Computed values

r2SCAN run on (111)-oriented Heusler Co2ZnGe surface, a half layer of Zn termination above Co finished: scalar surface stress ½ Tr f (positive if tensile) = 1.9 N/m
r2SCAN+rVV10 run on (110)-oriented half-Heusler CaAuBi surface, a half layer of CaAuBi termination above CaAuBi finished: scalar surface stress ½ Tr f (positive if tensile) = 0.7 N/m
r2SCAN run on (010)-oriented TaV2C surface [Cmcm, no. 63], C termination above 2 V finished: scalar surface stress ½ Tr f (positive if tensile) = 4.9 N/m
r2SCAN run on ZrZn [Pm-3m], (111) surface, ending in half a plane of Zn over Zr finished: scalar surface stress ½ Tr f (positive if tensile) = 1.4 N/m
r2SCAN run on (100)-oriented Pd8Al21 surface [I41/a, no. 88], a half layer of Al termination above Al and Al finished: scalar surface stress ½ Tr f (positive if tensile) = 1.2 N/m
r2SCAN run on (11-2)-oriented La5Pt2O12 surface [C2/m, no. 12], O termination above PtO4, O and 5 La finished: scalar surface stress ½ Tr f (positive if tensile) = 1.0 N/m
r2SCAN run on (21-34)-oriented Sc6NbO12 surface [R-3, no. 148], O termination above Sc6NbO10 finished: scalar surface stress ½ Tr f (positive if tensile) = 1.1 N/m
r2SCAN run on (110)-oriented Sr2Pd2In surface [C2/c, no. 15], a half layer of Sr termination above Pd finished: scalar surface stress ½ Tr f (positive if tensile) = 0.9 N/m
r2SCAN run on RhBi2 [P21/c], (001) surface, ending in Bi over Bi and Rh finished: scalar surface stress ½ Tr f (positive if tensile) = 0.2 N/m
r2SCAN run on TaPd2 [Immm], (110) surface, ending in TaPd2 over TaPd2 finished: scalar surface stress ½ Tr f (positive if tensile) = 2.7 N/m
r2SCAN run on (10-1)-oriented Ti4CN3 surface [P2/c, no. 13], Ti4CN3 termination above Ti4CN3 finished: scalar surface stress ½ Tr f (positive if tensile) = 3.9 N/m
r2SCAN run on Sr(BF4)3 [P63/m], (10-11) surface, ending in half a plane of F over F (out of BF), F (out of BF), B (out of BF), F, B (out of BF), half a plane of F and 3 F (remark: The work function lies outside the usual range, so it may be wrong) finished: scalar surface stress ½ Tr f (positive if tensile) = 0.2 N/m
r2SCAN run on Sr7In3O2 [Cmmm], (110) surface, ending in half a plane of Sr over SrO, Sr and In finished: scalar surface stress ½ Tr f (positive if tensile) = 0.8 N/m
r2SCAN run on (01-12)-oriented V5Ga2C3 surface [R-3m, no. 166], Ga termination above V, V, C and VC finished: scalar surface stress ½ Tr f (positive if tensile) = 2.0 N/m
r2SCAN run on (131)-oriented V2FePt3 surface [Cmmm, no. 65], V2FePt3 termination above V2FePt3 finished: scalar surface stress ½ Tr f (positive if tensile) = 2.2 N/m
r2SCAN run on (101)-oriented ZnMnCrS4 surface [Imma, no. 74], a half layer of Mn termination above Zn finished: scalar surface stress ½ Tr f (positive if tensile) = -0.2 N/m
r2SCAN run on (10-10)-oriented ScFeGe surface [P-62m, no. 189], Sc termination above Ge finished: scalar surface stress ½ Tr f (positive if tensile) = 1.0 N/m
r2SCAN run on SrIr2 [Fd-3m], (311) surface, ending in half a plane of Ir over Sr finished: scalar surface stress ½ Tr f (positive if tensile) = 1.2 N/m
r2SCAN+rVV10 run on (100)-oriented AgGeSeS2 surface [C2/m, no. 12], S termination above S and Ag finished: scalar surface stress ½ Tr f (positive if tensile) = 0.1 N/m
r2SCAN run on clinopyroxene ZnSiO3 [C2/c], (010) surface, ending in Zn (out of ZnO2) over 2 O (out of ZnO2) and Zn finished: scalar surface stress ½ Tr f (positive if tensile) = 1.5 N/m
r2SCAN run on (010)-oriented orthorhombic dimanganese boride surface, Mn termination above Mn2B2 finished: scalar surface stress ½ Tr f (positive if tensile) = -0.3 N/m
r2SCAN run on (10-10)-oriented hexagonal gallium sesquisulfide surface, Ga termination above Ga3S6 finished: scalar surface stress ½ Tr f (positive if tensile) = 0.1 N/m
r2SCAN run on (011)-oriented copper monofluorophosphate surface [P-1, no. 2], F termination above O finished: scalar surface stress ½ Tr f (positive if tensile) = 0.1 N/m
r2SCAN run on (120)-oriented LaAgAs2 surface [Pbcm, no. 57], As termination above As and La finished: scalar surface stress ½ Tr f (positive if tensile) = 0.8 N/m
r2SCAN run on (111)-oriented B2 TiCo surface, a half layer of Co termination above Ti finished: scalar surface stress ½ Tr f (positive if tensile) = 2.4 N/m
r2SCAN+rVV10 run on (11-20)-oriented CdIn4P4Se surface [R3m, no. 160], CdIn4P4Se termination above CdIn4P4Se finished: scalar surface stress ½ Tr f (positive if tensile) = 0.5 N/m
r2SCAN run on NiRh3Ga2 [P-3m1], (10-10) surface, ending in RhGa over NiRh finished: scalar surface stress ½ Tr f (positive if tensile) = 2.6 N/m
r2SCAN run on (110)-oriented ZrMo2 Laves phase surface, a half layer of Mo termination above ZrMo finished: scalar surface stress ½ Tr f (positive if tensile) = 2.4 N/m
r2SCAN+U run on TiNb3O6 [R-3], (11-20) surface, ending in O over O (out of NbO2), NbO (out of NbO2) and NbO finished: scalar surface stress ½ Tr f (positive if tensile) = -0.4 N/m
r2SCAN run on (001)-oriented TiCoSi surface [Pnma, no. 62], Co termination above Si finished: scalar surface stress ½ Tr f (positive if tensile) = 2.2 N/m
r2SCAN run on Ti2VC2 [C2/m], (101) surface, ending in Ti2VC2 over Ti2VC2 finished: scalar surface stress ½ Tr f (positive if tensile) = 3.0 N/m
r2SCAN run on (100)-oriented FeCr2Se4 surface [C2/m, no. 12], a half layer of Fe termination above Se finished: scalar surface stress ½ Tr f (positive if tensile) = -0.3 N/m